DFT results

Calculations on the (001) surface of Pd3CuZn in Cmcm (8.1 Å film) with DFT-r2SCAN yield a N(E) within ~0.2 eV of E_F of 0.389 states/eV per atom.
With r2SCAN+D3(BJ), we obtain for a two-dimensional (2D) nanosheet of niobium telluride (Nb3Te2) in I4/mmm (thickness of 2 layers) an average nearest-neighbor distance of 2.880 angstrom, a distance between the outermost atomic planes of 15.14 angstrom and a mean layer spacing of 9.166 angstrom.
With optB86b-vdW, we obtain for the (010) face of Pt-Pd compound PtPd5 in C2/m (16.5 Å thick film) a work function Φ of 5.16 eV.
Calculations on a neutral Sn vacancy defect in Sc-Ru-Ga-Sn compound Sc4Ru2GaSn in R-3m (supercell size: 32 atoms) with DFT-r2SCAN (remark: doubtful: the result may have an error that comes from the set-up or the analysis) yield a mean radial shift ⟨Δr⟩ of the defect's first neighbours (negative if inward) of -0.085 angstrom.
Calculations on Al substituting for Ge in SrCd2Ge2 in I4/mmm (1 in 10) with r2SCAN+SOC yield a N(E) within ~0.4 eV of E_F of 0.283 states/eV per atom.
Calculations on a (001) film of YbPdZn (about 8 Å thick, with Ce for the outermost Yb) with rev-vdW-DF2 (remark: 4f moments left out) yield a magnetic moment of 0.19 μB/atom.
With DFT-r2SCAN, we obtain for a neutral Te vacancy defect (site 1 of 4) in cadmium zinc telluride (Cd3ZnTe4) in Pmc21 (supercell size: 32 atoms) a calculated largest gap near E_F of 1.017 eV and a calculated energy separation between the highest filled and lowest empty states of 1.017 eV.
With DFT-r2SCAN, we obtain for a Sn5SSe4(001) slab in I4/mmm (14.8 Å thick film) an electron affinity of 3.78 eV.
With HISS, we obtain for the (10-11) face of W-Cr compound W7Cr6 in R-3m (8.2 Å thick film) a calculated electronic band gap of 0.00 eV.
With PBEsol+DMFT, we obtain for Ti3NiS6 in R-3 a maximum long-time d-shell magnetic moment in the paramagnetic phase of 0.309 Bohr magnetons, a largest instantaneous d-shell moment m_inst of 1.502 Bohr magnetons and a quasiparticle mass enhancement 1/Z of 1.450.
Calculations on the Co-Ag compound Co3Ag in Pmmn with DFT-PBEsol yield a volume of 12.1 Å^3/atom.
Calculations on Te substituting for P in SrGaP in Pnma (1 in 8) with r2SCAN-L (remark: doubtful: it includes the strain energy of another functional's geometry) yield a substitution energy of 0.34 eV.
With MS-PBEl, we obtain for manganese aluminum silicide (Mn2AlSi) in P4/mmm a N(E) within ~0.2 eV of E_F of 0.709 states/eV per atom, a mean Fermi speed of 3.050 10⁵ m/s, a spin polarization near E_F of -79.87 % and a largest on-site spin moment of 1.339 Bohr magnetons.
Calculations on Fe substituting for Ag in B11 TiAg in P4/nmm (1 in 16) with MACE-MPA-0 (machine-learned potential) yield a substitution energy of 1.09 eV.
Calculations on scandium indium gallium nitride (Sc2In3GaN6) in C2/m with DFT-PBEsol (remark: doubtful) yield an average electron effective mass of 0.22 m_0.
Calculations on a neutral Ti vacancy defect (site 2 of 2) in titanium chromium nitride (Ti3CrN4) in Pmmm (supercell size: 32 atoms) with PBEsol+DMFT yield a maximum long-time d-shell magnetic moment in the paramagnetic phase of 2.358 Bohr magnetons and a largest instantaneous d-shell moment m_inst of 2.726 Bohr magnetons.